Calculated properties

the reaction CH2CHC* → CHCHC* + H* on Ru(10-11)
functional: harmonic transition-state theory on rev-vdW-DF2
remark: this method missed its lab check on barriers
log10 of the forward rate coefficient in s⁻¹ at 200 °C: 10.8
log10 of the forward rate coefficient in s⁻¹ at 300 °C: 11.2
log10 of the forward rate coefficient in s⁻¹ at 400 °C: 11.5
log10 of the reverse rate constant in s⁻¹ at 300 °C, per site at unit coverages: 6.8

elementary step H2O* + F* → HF* + OH* on Rh(211)
functional: harmonic transition-state theory on rev-vdW-DF2
remark: this method missed its lab check on barriers; the saddle is mainly another motion than the bond's breaking
log10 of the forward rate coefficient in s⁻¹ per surface site at 200 °C, for unit coverages of the reactants: 9.3
log10 of the forward rate coefficient in s⁻¹ per surface site at 300 °C, for unit coverages of the reactants: 9.6
log10 of the forward rate coefficient in s⁻¹ per surface site at 400 °C, for unit coverages of the reactants: 9.8
log10 of the reverse rate constant in s⁻¹ at 300 °C, per site at unit coverages: 10.7

the reaction MoOF4* + B* → MoOF3* + BF* on Mo(110)
functional: harmonic transition-state theory on optB88-vdW//rev-vdW-DF2
remark: the same calculation in rev-vdW-DF2 missed its lab check on barriers
log10 of the forward rate coefficient in s⁻¹ per surface site at 200 °C, for unit coverages of the reactants: 6.0
log10 of the forward rate coefficient in s⁻¹ per surface site at 300 °C, for unit coverages of the reactants: 7.2
log10 of the forward rate coefficient in s⁻¹ per surface site at 400 °C, for unit coverages of the reactants: 8.0
log10 of the reverse rate constant in s⁻¹ at 300 °C, per site at unit coverages: -2.1

the reaction SiH2SiH2* → 2 SiH2* on Si-terminated tetragonal WSi2(112)
functional: harmonic transition-state theory on RPBE//rev-vdW-DF2
log10 of the forward rate coefficient in s⁻¹ at 200 °C: 2.1
log10 of the forward rate coefficient in s⁻¹ at 300 °C: 4.0
log10 of the forward rate coefficient in s⁻¹ at 400 °C: 5.3
log10 of the reverse rate constant in s⁻¹ at 300 °C, per site at unit coverages: 5.1

the reaction CF3C(O)CC(CF)O* → CC(O)CC(CF3)O* + F* on Al-terminated θ-CuAl2(001)
functional: harmonic transition-state theory on r2SCAN+rVV10//rev-vdW-DF2
remark: the same calculation in rev-vdW-DF2 missed its lab check on barriers; the surface itself rearranges
log10 of the forward rate coefficient in s⁻¹ at 200 °C: 9.1
log10 of the forward rate coefficient in s⁻¹ at 300 °C: 9.8
log10 of the forward rate coefficient in s⁻¹ at 400 °C: 10.3
log10 of the reverse rate constant in s⁻¹ at 300 °C, per site at unit coverages: -6.0

reaction NH2* + O* → NH* + OH* on the Al/Co-terminated CoAl(110) surface
functional: harmonic transition-state theory on optB88-vdW//rev-vdW-DF2
remark: the same calculation in rev-vdW-DF2 missed its lab check on barriers; a lower minimum lies just before the saddle
log10 of the forward rate coefficient in s⁻¹ per surface site at 200 °C, for unit coverages of the reactants: 4.2
log10 of the forward rate coefficient in s⁻¹ per surface site at 300 °C, for unit coverages of the reactants: 5.8
log10 of the forward rate coefficient in s⁻¹ per surface site at 400 °C, for unit coverages of the reactants: 6.9

SiH3N(CH3)2* → N(CH3)2* + SiH3* on Si-terminated PtSi(011) (b < a < c)
functional: harmonic transition-state theory on r2SCAN+rVV10//rev-vdW-DF2
remark: the same calculation in rev-vdW-DF2 missed its lab check on barriers
log10 of the forward rate coefficient in s⁻¹ at 200 °C: 7.8
log10 of the forward rate coefficient in s⁻¹ at 300 °C: 8.6
log10 of the forward rate coefficient in s⁻¹ at 400 °C: 9.2
log10 of the reverse rate constant in s⁻¹ at 300 °C, per site at unit coverages: -0.6
reactive sticking coefficient at 300 °C (log10): 0.0

the reaction CCHCH2CHCCH2CH2CHO* + O* → CCHCH2CHCCH2CH2CO* + OH* on Ir(111)
functional: harmonic transition-state theory on optB88-vdW//rev-vdW-DF2
remark: the same calculation in rev-vdW-DF2 missed its lab check on barriers
log10 of the forward rate coefficient in s⁻¹ per surface site at 200 °C, for unit coverages of the reactants: 7.0
log10 of the forward rate coefficient in s⁻¹ per surface site at 300 °C, for unit coverages of the reactants: 8.1
log10 of the forward rate coefficient in s⁻¹ per surface site at 400 °C, for unit coverages of the reactants: 8.9
log10 of the reverse rate constant in s⁻¹ at 300 °C, per site at unit coverages: 2.8

CH3N(C)CH(a) → CH3NC(a) + CH(a) on the nickel (111) surface
functional: harmonic transition-state theory on rev-vdW-DF2
remark: this method missed its lab check on barriers
log10 of the forward rate coefficient in s⁻¹ at 200 °C: 9.0
log10 of the forward rate coefficient in s⁻¹ at 300 °C: 9.7
log10 of the forward rate coefficient in s⁻¹ at 400 °C: 10.2
log10 of the reverse rate constant in s⁻¹ at 300 °C, per site at unit coverages: 0.9

CH3N(CH2)CHCN(CH3)CH3* dissociation to CH3N(CH)CHCN(CH3)CH3* + H* at the (0001) surface of cobalt
functional: harmonic transition-state theory on RPBE//rev-vdW-DF2
log10 of the forward rate coefficient in s⁻¹ at 200 °C: 8.0
log10 of the forward rate coefficient in s⁻¹ at 300 °C: 8.8
log10 of the forward rate coefficient in s⁻¹ at 400 °C: 9.5
log10 of the reverse rate constant in s⁻¹ at 300 °C, per site at unit coverages: 7.8

the reaction NiCl2* + SiCl3* → NiCl* + SiCl4* on Si-terminated NiSi2(111)
functional: harmonic transition-state theory on RPBE//rev-vdW-DF2
remark: a lower minimum lies just before the saddle; only an estimate, as no saddle converged; further bonds break past the saddle
log10 of the forward rate coefficient in s⁻¹ per surface site at 200 °C, for unit coverages of the reactants: 2.7
log10 of the forward rate coefficient in s⁻¹ per surface site at 300 °C, for unit coverages of the reactants: 4.2
log10 of the forward rate coefficient in s⁻¹ per surface site at 400 °C, for unit coverages of the reactants: 5.3

the reaction NbBr3* → NbBr2* + Br* on Si-terminated NbSi2(10-12)
functional: harmonic transition-state theory on r2SCAN+rVV10//rev-vdW-DF2
remark: the same calculation in rev-vdW-DF2 missed its lab check on barriers; the surface itself rearranges
log10 of the forward rate coefficient in s⁻¹ at 200 °C: 6.9
log10 of the forward rate coefficient in s⁻¹ at 300 °C: 7.9
log10 of the forward rate coefficient in s⁻¹ at 400 °C: 8.6
log10 of the reverse rate constant in s⁻¹ at 300 °C, per site at unit coverages: 8.1